Simulation summary

According to PBEsol, PbAl3 (space group Pm-3m) has a volume of 21 Å3/atom.